{"formula": "bare Mo(110) slab", "case": "tricarbonyl(trimethylenemethane)ruthenium adsorbed on a full inhibitor layer of 3-hexyne (bound by hexyne → C6H9* + ½ H2; 3.3 per nm²), less one molecule per cell,, supercell area 1.54 nm², p_gas = 10 Pa", "xc": "transition-state theory on optB88-vdW//r²SCAN+rVV10", "remark": "not checked against measurements; with estimated vibrations", "log10(θ) at adsorption-desorption equilibrium for the intact molecule, 250 °C, reactions ignored": -1.6}
{"formula": "baddeleyite (zirconium dioxide)", "case": "Cl(O) center, charge +2, spin 1/2, on the O site with 3 Zr at a mean 2.09 Å, about C1 symmetry, nucleus: O with 3 Zr at 2.15 to 2.33 Å and 1 Cl at 2.40 Å, with the most spin", "xc": "hybrid DFT (HSE06)", "remark": "this charge is never the stable one", "atomic p spin population ρp (PAW sphere) [electrons]": 0.610}
{"formula": "clean m-HfO2(001)", "case": "etch step *OH + *OH → *O + H2O(g) (H2O forming from OH and a neighbouring OH; once the site has reacted with 2 HBr), periodic surface cell, 1.06 nm² in area", "xc": "transition-state theory on rev-vdW-DF2//r²SCAN+rVV10", "remark": "not checked against measurements; the initial surface may have a lower form; the products lie above the transition state; the surface is metastable, as it has a lower form", "log10 of the first-order rate constant k (s⁻¹) for crossing the barrier at 25 °C": -7.6, "log10 of the first-order rate constant k (s⁻¹) for crossing the barrier at 250 °C": 1.2, "log10 of the first-order rate constant k (s⁻¹) for crossing the barrier at 600 °C": 5.9}
{"formula": "low-density amorphous InGaZnO4 (5.53 g/cm³)", "case": "O atom (bonded to 1 Ga and 2 Zn; 3.63 Å from the defect) at an O vacancy (charge +2; the missing O was bonded to 2 Ga and 2 Zn; nearest metals Zn at 2.1 Å, Ga at 2.3 Å, Ga at 2.4 Å, Zn at 2.4 Å and Ga at 2.9 Å)", "xc": "DFT (r2SCAN)", "remark": "not checked against measurements; a learned potential made the glass; without the cell's charged background, about 0.2 eV higher per unit of positive charge; with the core hole its sign may differ", "initial-state O 1s core-level binding energy shift relative to the O average in the defect-free film [eV]": 0.21, "initial-state O 1s core-level binding energy shift relative to the same atom in the defect-free structure [eV]": 0.13}
{"formula": "amorphous In-Zn oxide (In:Zn = 1:1)", "case": "Zn atom (bonded to 4 O at 1.87 to 2.34 Å), defect-free, quenched sample 1", "xc": "LAK on r²SCAN geometries", "remark": "such values missed their lab check; a learned potential made the glass", "nuclear quadrupole coupling constant C_Q of ⁶⁷Zn [MHz]": 47.8}
{"formula": "a C dangling bond (backed by three Si) near the interface of SiO2 on 4H-SiC(1-100)", "case": "1.4 Å into the 4H-SiC from interface 2, Fermi level at the VBM of 4H-SiC, against H2 molecules", "xc": "DFT (r2SCAN)", "remark": "one site in one model; not checked against measurements", "defect formation energy from the H-passivated site, charge state 0 [eV]": 2.04, "defect formation energy from the H-passivated site, charge state -1 [eV]": 3.36}
{"formula": "gaseous GeCl2(NMe3)", "case": "name: dichloro(trimethylamine)germanium", "xc": "binary-encounter-Bethe (BEB) theory on Hartree-Fock orbitals with an ωB97M-V threshold", "remark": "not checked against measurements", "maximum of the total ionization cross section σ_ion(E) for electron collisions [Å²]": 19.8, "electron energy at the peak of the ionisation cross section [eV]": 71}
{"formula": "reaction of NH2O⁻(aq) with the low-k SiOCH model cluster Si(CH3)(OH)2-OSiH3 that cleaves the Si–O bond", "case": "1 M etchant, 3 more waters treated explicitly, associative channel", "xc": "B3LYP-D4/C-PCM", "remark": "this method missed its lab check", "free energy rise between the two structures that determine the ωB97M-V barrier (25 °C) [kJ/mol]": 75.6}
{"formula": "the aqueous reaction Br2 + SiF2(SiH3)2 → SiF2Br(SiH3) + SiH3Br", "case": "undissociated molecules at 1 mol/L in pure water, no explicit solvent", "xc": "DLPNO-CCSD(T)/CBS//B3LYP-D4 plus ωB97M-V/SMD solvation", "remark": "checked against only a few measurements", "ΔG_rxn at 25 °C [kJ/mol]": -293.4}
{"formula": "Ru(0001) with O adatoms occupying 25% of the hcp hollow sites in a (2×2) array", "case": "full inhibitor layer of aniline (bound by aniline → C6H6N* + ½ H2), 1.76 nm² periodic slab, molecular surface concentration 4.0 nm⁻²", "xc": "optB88-vdW//r²SCAN+rVV10", "remark": "r2SCAN+rVV10 missed its lab check on layers' densities and losses", "mean energy of reaction per molecule [eV]": -1.07, "reaction energy for reinstating the most weakly bound molecule in the layer [eV]": -1.05}
{"formula": "a 5-layer stack of BN in Ab Bc Ca Ac Ca stacking", "case": "sites lettered from the bottom, anions in capitals", "xc": "r²SCAN+rVV10", "remark": "not checked against measurements", "Eb per interface [meV/Å²]": 21.43, "electrostatic potential of the top vacuum region relative to the bottom one [mV]": 244.1, "out-of-plane polarization P_2D (positive upward) [pC/m]": 2.161}
{"formula": "gas-phase dissociative ionization e⁻ + Al(acac)2 → Al(acac) + acac⁺ (rearranged) + 2 e⁻", "case": "acac: acetylacetonato", "xc": "B2GP-PLYP-D3(BJ)//ωB97X-D3(BJ)", "remark": "not checked against measurements", "minimum energy thermochemically required for the reaction at 0 K [eV]": 13.12}
{"formula": "Cl⁻ formation from gaseous AlCl3 by electron-induced ion-pair dissociation, leaving AlCl2⁺", "xc": "ωB97M-V//ωB97X-D3(BJ)", "remark": "not checked against measurements", "minimum energy thermochemically required for the reaction at 0 K [eV]": 9.16}
{"formula": "ionization equilibrium [In(SO4)(H2O)5]⁺ ⇌ H⁺ + [In(SO4)(OH)(H2O)4] in aqueous media", "case": "ligand, in any protonation state: sulfate", "xc": "PBE0-D3(BJ)/SMD//B3LYP-D4 with 12 explicit outer waters", "remark": "the same calculation in ωB97M-V/SMD missed its lab check; the method's mean absolute error on like measurements is 2.2 log units", "pK_a at 25 °C": 4.4}
{"formula": "a-In–Ga–Zn–O with cation ratio In:Ga:Zn = 1:1:4", "case": "Zn atom (neighbours O at 1.88, 1.97, 2.03 and 2.17 Å; H at 1.83 Å; nearest metal Zn at 2.84 Å; 1.83 Å from the defect) at interstitial H (charge 0; as H on metal; nearest metals Zn at 1.8 Å, Zn at 2.1 Å, Ga at 2.4 Å, Zn at 2.4 Å and Zn at 2.9 Å)", "xc": "DFT (r2SCAN)", "remark": "a learned potential made the glass; the isotropic part lacks core polarization; this form is never the stable one in HSE06", "A_iso(⁶⁷Zn) [MHz]": -38.8, "smallest-magnitude principal value of the ⁶⁷Zn hyperfine tensor [MHz]": -24.9, "intermediate-magnitude principal component of the zinc-67 hyperfine interaction [MHz]": -39.4, "principal ⁶⁷Zn HFCC (largest in magnitude) [MHz]": -52.2}
{"formula": "wurtzite GaN doped with 33.3% In on the cation sites", "case": "zero stress, one Ga32In16N48 special quasirandom structure (SQS)", "xc": "DFT-PBEsol", "remark": "not checked against measurements", "lattice constant a [angstrom]": 3.299, "c-axis length [angstrom]": 5.359}